Calculated properties

We ran hybrid DFT (HSE06) on C on O's site next to Sc on Hf's site in monoclinic HfO2 (space group P21/c) (in its lowest form at each charge) (remark: the spin is unsure; the supercell may bias an open shell's anisotropy; not checked against measurements) and found that its variation in defect formation energy with Fermi level at the top of the valence band, charge state +1, isotropic volume change of -1.5% is -3 meV, its variation in defect formation energy with Fermi level at the top of the valence band, charge state +1, isotropic volume change of +1.5% is -18 meV, its change in defect formation energy at -2% biaxial strain in the (001) plane for charge state +1, with the Fermi level at the VBM is -77 meV, its change in defect formation energy at +2% biaxial strain in the (001) plane for charge state +1, with the Fermi level at the VBM is 0 meV, its ΔE^f (q = +1, E_F = E_v, σ ∥ [100], ε = -1%) is 18 meV and its ΔE^f (q = +1, E_F = E_v, σ ∥ [100], ε = +1%) is -24 meV.
We ran hybrid DFT (HSE06) on Nb on Zr's site next to Y on Zr's site in monoclinic ZrO2 (space group P21/c) (charge -1, spin 1/2, about C1 symmetry, nucleus: O with 1 Zr at 2.01 Å, 1 Nb at 2.03 Å and 1 Y at 2.29 Å, 2.03 Å from the atom with the most spin) and found that its ¹⁷O isotropic hyperfine coupling constant is 3.63 MHz, its axial component of the ¹⁷O hyperfine tensor, (A∥ − A_iso)/2 is -4.14 MHz, its ¹⁷O quadrupole coupling constant is -1.82 MHz, its η_EFG is 0.81, its spin-up minus spin-down electron count in the atom's Voronoi cell is 0.035 electrons and its N_p↑ − N_p↓ in the atom's PAW sphere is 0.006 electrons.
We ran r2SCAN on r2SCAN+rVV10 geometries on a surface N atom (bonded to 2 Si, and to C and Mo of the adsorbate; 0.3 Å below the adsorbate-free surface's top heavy atom) beside reacted Mo(CO)6 (split into C5MoO5 (on N and Si) and CO (on N and Si)) on pristine β-Si3N4(0001) (coverage 0.67 per nm²) (remark: the surface is metastable, as it has a lower form; other products may be lower) and found that its Bader effective charge of nitrogen in the ground state is -1.84 e and its atoms-in-molecules (AIM) charge on N with the core vacancy present and its charge counted is -1.53 e.
We ran PBEsol on HSE06 geometries on a substitutional Re impurity at the Zn site (ReZn) in ZnO (zinc monoxide) (charge +2, spin 3/2, about Cs symmetry, nucleus: Zn with 4 O at 1.92 to 2.09 Å, 3.06 Å from the atom with the most spin, mean of 2 alike) (remark: another electronic state than HSE06's) and found that its zinc-67 nuclear quadrupole coupling constant (NQCC) is 30.0 MHz and its spin-up minus spin-down electron count in the atom's Voronoi cell is 0.016 electrons.
When the etch step (*O)3SiF + HF(g) + HF(g) → (*O)2SiF2 + *OH + HF(g) (HF breaking the Si-O back bond, with a second HF as the proton's relay) on α-quartz SiO2(10-10) with 7.6 vicinal silanols per nm² (1.31 nm² cell) is calculated with HSE06-D3(BJ)//r2SCAN+rVV10 (remark: not checked against measurements; a better way to the gas may need less; the reference surface relaxed to a lower form), the desorption energy E_des of the volatile product is 0.24 eV.
We ran r2SCAN+rVV10 on Ba-doped polar orthorhombic Hf0.5Zr0.5O2 (Pca2₁) with Ba on 6.25% of cation sites and charge-compensating vacancies on 3.12% of O sites ((111) film at 0% biaxial strain, one quasi-random Hf15Zr15Ba2O62 cell) and found that its average Born effective charge of Ba is 2.85 e, its average Born effective charge of Hf is 5.21 e, its average Born effective charge of Zr is 5.27 e and its average Born effective charge of O is -2.63 e.
When a C atom (bonded to O and Co, and to 3 Ru of the surface; one of 4 alike) of intact adsorbed dicobalt hexacarbonyl tert-butylacetylene on clean Ru(0001) (coverage 0.63 per nm²) is calculated with PBEsol ΔSCF on r2SCAN+rVV10 geometries (remark: not checked against measurements; partly dissociated, with a bond stretched by over 18%), the core-level C 1s binding-energy shift (relative to C bonded to O and Co in gaseous CCTBA, a mean over 6 such atoms, after adding the adsorbate-free surface's work function) is -2.61 eV.
We ran DFT (r2SCAN) on a Ga atom (bonded to 4 O; to 5 O without the defect; 3.90 Å from the defect) at interstitial H (charge -1; as a hydroxyl; nearest metals Ga at 2.4 Å, Ga at 2.4 Å, Ga at 2.7 Å, Zn at 2.8 Å and Ga at 3.1 Å) in a-GaZnO (Ga:Zn = 2:1) (remark: such values missed their lab check; a learned potential made the glass; metals trap two of the electrons; includes a lasting rearrangement of the glass; the sign means little, as η is near 1) and found that its C_Q(⁷¹Ga) is 10.8 MHz and its quadrupolar asymmetry is 0.98.
When substitutional Ag on the Si site 4.6 Å below the Si/Ti-terminated C54-TiSi2(131) surface (axes a < b < c) is calculated with rev-vdW-DF2, the signed vertical distance of Ag above the clean slab's top atoms is -4.51 Å, the shift of Ag from its lattice site is 0.08 Å, the closest silver–silicon contact distance is 2.59 Å, the closest silver–titanium contact distance is 2.65 Å, the net Bader charge of Ag is -0.62 e and the maximal displacement magnitude among host atoms is 0.18 Å.
When Mg on Al's site in θ-Al2O3 (space group C2/m) (on the Al site with 6 O neighbours at a mean 1.93 Å, net spin 2 μB at charge +1 and 1 μB at charge 0) is calculated with HISS (remark: such values missed their lab check), the vertical PL energy, conduction band electron captured by the defect at q = +1 is 5.42 eV and the E_opt (vertical), hole photoionization to the valence band from charge +1 is 2.42 eV.
We ran LAK on r2SCAN+rVV10 geometries on R3m γ-InSe with 3.12% As_Se (As concentration 5.3×10²⁰ cm⁻³) (bulk layered crystal, periodic array of neutral dopants, site beside 3 In (in its layer's lower half, along z), at the undoped r2SCAN+rVV10 lattice, site symmetry 3m, no spin-orbit coupling) (remark: not checked against measurements; another form is close in energy, and other methods may prefer it) and found that its spectral weight of the unfolded band at the Fermi surface is 67 %, its site-projected band weight on As (Fermi surface) is 15 % and its wavefunction weight of the undoped band on the replaced atom at k_F is 2.2 %.
When a gain peak (mostly the umbrella of CH3 bonded to Al) in the infrared difference spectrum (after less before, reacting groups only, field normal to the surface, 20 cm-1 line width) of the step Si-H* + AlMe3 → Si-AlMe2* + CH4 on Si(100)-(2×1), with one H on each dimer atom (1.2 nm² cell) is calculated with r2SCAN+rVV10 (remark: not checked against measurements; the product may have lower forms), the gain in integrated IR intensity per cell, taken as that of one line of matching height is 7.1 km/mol.